Simulation summary

Formula	Space group	Case	experimental value	Functional	Remark	Work function Φ [eV]
β-tin-type indium antimonide(1 0 0) slab	-	film thickness 14.5 Å	InSb (zinc blende, F-43m): work function = 4.77 eV	LDA	-	4.39
Ni3Sn4(0 0 1) slab	C2/m, No. 12	film thickness 9.9 Å	-	LDA	-	4.57
theta-tantalum nitride(11-20) slab	-	film thickness 5.9 Å	TaN (phase not stated): work function = 4.3 eV (film, approximate, gate metal)	PBE	-	4.38
HfPtSi2(0 1 0) slab	Pmc21, No. 26	film thickness 20.4 Å	-	LDA	-	3.16
gallium phosphide(0001) slab	R-3m, No. 166	film thickness 18.9 Å	GaP (F-43m): work function = 4.7 eV	LDA	-	4.85
CaBe2Ge2(1 0 0) slab	P4/nmm, No. 129	film thickness 6.0 Å	-	LDA	-	4.40
ZrTiSi2	P21/m	(010) surface, 7.4 Å film	-	rVV10	-	3.93
γ-zirconium monohydride(1 0 1) slab	P42/mmc, No. 131	film thickness 10.9 Å	-	PBEsol	-	3.95
GST124	-	Pb-for-Sb substitution (site 2 of 2) in a sheet, 25% Pb-doped	-	r²SCAN	doubtful	5.06
Zr2CN(11-20) slab	R-3m, No. 166	film thickness 8.2 Å	-	optB88-vdW	-	3.38
Li2GaPTe	P4/mmm	(110) surface, 5.1 Å film	-	r²SCAN	-	5.17
TiNbO4(1 0 0) slab	I-4m2, No. 119	film thickness 7.9 Å	-	r²SCAN	-	3.81
BiSbSe3	-	neutral vacancy on the Sb sublattice in a sheet, 35-atom supercell	-	revTPSS	-	5.73
B2 cobalt aluminide(1 1 0) slab	Pm-3m, No. 221	film thickness 10.1 Å	-	RPBE	-	4.76
strontium disilicide(11-20) slab	P-3m1, No. 164	film thickness 4.0 Å	-	PBE	-	3.79
PdCd3(1 1 1) slab	Pm-3m, No. 221	film thickness 9.6 Å	-	LDA	-	4.74
ε-dititanium nitride(1 0 0) slab	P42/mnm, No. 136	film thickness 19.8 Å	-	r²SCAN	-	3.46
CaPd2Ge2(1 0 0) slab	I4/mmm, No. 139	film thickness 8.5 Å	-	LDA	-	4.32
cobalt(1 1 0) slab	Fm-3m, No. 225	film thickness 8.6 Å	Co (fcc, Fm-3m): work function = 5 eV	PBE	-	4.47
Co2GaAs	-	(001) slab, ~9 Å thick, indexed on the ordered crystal's axes	-	revPBE	doubtful	4.22
Hf2CN(1 1 0) slab	P4/mmm, No. 123	film thickness 9.1 Å	-	rev-vdW-DF2	-	3.27
ordered W0.25Mo0.75Se0.25Te1.75	Pm, No. 6	2D sheet, 1L	-	PBE+D3(BJ)	doubtful	4.46
manganese arsenide(1 0 0) slab	Pnma, No. 62	film thickness 8.1 Å	-	PBEsol	-	4.90
orthorhombic nickel monosilicide(0 0 1) slab	Pnma, No. 62	film thickness 8.3 Å	NiSi (Pnma): work function = 4.7 eV	PBEsol	-	4.48